DFT results

KSrAsO4 in P212121 by r2SCAN → density of states effective mass for electrons 0.46 mₑ, CB effective density of states at 300 K 7.9e+18 cm^-3, energy separation between the two lowest conduction bands 1.25 eV, hole eff. mass 10 mₑ, hole DOS mass m_dh 12 mₑ, valence band effective density of states N_v at 300 K 1e+21 cm^-3
NaCs5Cl6 in C2/m by r2SCAN+rVV10 → density of states effective mass for electrons 0.44 mₑ, CB effective density of states at 300 K 7.4e+18 cm^-3, energy separation between the two lowest conduction bands 1.03 eV, hole eff. mass 6.1 mₑ, hole DOS mass m_dh 17 mₑ, valence band effective density of states N_v at 300 K 1.7e+21 cm^-3
Li2NiPO4F in Pnma by r2SCAN+U → density of states effective mass for electrons 10 mₑ, CB effective density of states at 300 K 8e+20 cm^-3, separation between the lowest conduction band and the next one of the same spin 0.00 eV, ΔE from CBM to opposite-spin CBM 0.06 eV, hole eff. mass 3.9 mₑ, hole DOS mass m_dh 3.5 mₑ
CsCl-type thallium monobromide by r2SCAN+rVV10 → density of states effective mass for electrons 0.44 mₑ, CB effective density of states at 300 K 7.4e+18 cm^-3, energy separation between the two lowest conduction bands 3.81 eV, hole eff. mass 0.42 mₑ, hole DOS mass m_dh 0.84 mₑ, valence band effective density of states N_v at 300 K 1.9e+19 cm^-3 [expt.: hole mass 0.7 m_e (cubic, polaron)]
GdS2H in P21/m by r2SCAN → density of states effective mass for electrons 1.4 mₑ, CB effective density of states at 300 K 4.1e+19 cm^-3, separation between the lowest conduction band and the next one of the same spin 0.32 eV, hole eff. mass 0.73 mₑ, hole DOS mass m_dh 2.5 mₑ, valence band effective density of states N_v at 300 K 9.7e+19 cm^-3
Co2TlRbBr8 in P-1 by r2SCAN+U+rVV10 → density of states effective mass for electrons 8.2 mₑ, CB effective density of states at 300 K 5.9e+20 cm^-3, separation between the lowest conduction band and the next one of the same spin 0.00 eV, hole eff. mass 3.6 mₑ, hole DOS mass m_dh 5.6 mₑ, valence band effective density of states N_v at 300 K 3.3e+20 cm^-3
C6H12F6O8S4Sr in C2/c by r2SCAN+rVV10 → density of states effective mass for electrons 9.3 mₑ, CB effective density of states at 300 K 7.2e+20 cm^-3, energy separation between the two lowest conduction bands 0.00 eV, hole eff. mass 38 mₑ, hole DOS mass m_dh 14 mₑ, valence band effective density of states N_v at 300 K 1.4e+21 cm^-3
Cu2C3N3H3I2 in Cmc21 by r2SCAN → density of states effective mass for electrons 4.1 mₑ, CB effective density of states at 300 K 2.1e+20 cm^-3, energy separation between the two lowest conduction bands 0.11 eV, hole eff. mass 2.2 mₑ, hole DOS mass m_dh 2.9 mₑ, valence band effective density of states N_v at 300 K 1.2e+20 cm^-3
LiGaSe2O8 in C2/m by r2SCAN → density of states effective mass for electrons 0.56 mₑ, CB effective density of states at 300 K 1.1e+19 cm^-3, energy separation between the two lowest conduction bands 1.45 eV, hole eff. mass 2.6 mₑ, hole DOS mass m_dh 3.7 mₑ, valence band effective density of states N_v at 300 K 1.8e+20 cm^-3
Ag2NaCs3F9 in P-3m1 by r2SCAN → density of states effective mass for electrons 5.3 mₑ, CB effective density of states at 300 K 3.1e+20 cm^-3, separation between the lowest conduction band and the next one of the same spin 0.01 eV, hole eff. mass 5.7 mₑ, hole DOS mass m_dh 7.1 mₑ, valence band effective density of states N_v at 300 K 4.8e+20 cm^-3
strontium pentafluoroaluminate (SrAlF5) in C2/c by r2SCAN → density of states effective mass for electrons 0.56 mₑ, CB effective density of states at 300 K 1.1e+19 cm^-3, energy separation between the two lowest conduction bands 1.95 eV, hole eff. mass 15 mₑ, hole DOS mass m_dh 17 mₑ, valence band effective density of states N_v at 300 K 1.7e+21 cm^-3
Fe7O2F14 in P-1 by r2SCAN+U → density of states effective mass for electrons 22 mₑ, CB effective density of states at 300 K 2.6e+21 cm^-3, separation between the lowest conduction band and the next one of the same spin 0.09 eV, ΔE from CBM to opposite-spin CBM 0.24 eV, hole DOS mass m_dh 14 mₑ, valence band effective density of states N_v at 300 K 1.3e+21 cm^-3
AlNa2RbH6 in R3 by r2SCAN → density of states effective mass for electrons 0.51 mₑ, CB effective density of states at 300 K 9.2e+18 cm^-3, energy separation between the two lowest conduction bands 1.66 eV, hole eff. mass 2.6 mₑ, hole DOS mass m_dh 11 mₑ, valence band effective density of states N_v at 300 K 8.9e+20 cm^-3
tetragonal silver mercuric iodide by r2SCAN+rVV10 → density of states effective mass for electrons 0.26 mₑ, CB effective density of states at 300 K 3.3e+18 cm^-3, energy separation between the two lowest conduction bands 2.13 eV, hole eff. mass 0.91 mₑ, hole DOS mass m_dh 1.8 mₑ, valence band effective density of states N_v at 300 K 5.9e+19 cm^-3
C16H12F4N2 in P21/c by r2SCAN+rVV10 → density of states effective mass for electrons 6.9 mₑ, CB effective density of states at 300 K 4.5e+20 cm^-3, energy separation between the two lowest conduction bands 0.00 eV, hole eff. mass 2.8 mₑ, hole DOS mass m_dh 11 mₑ, valence band effective density of states N_v at 300 K 9.3e+20 cm^-3
copper(II) hexafluorotitanate (CuTiF6) in P-1 by r2SCAN → density of states effective mass for electrons 15 mₑ, CB effective density of states at 300 K 1.5e+21 cm^-3, separation between the lowest conduction band and the next one of the same spin 1.47 eV, hole eff. mass 15 mₑ, hole DOS mass m_dh 10 mₑ, valence band effective density of states N_v at 300 K 8.3e+20 cm^-3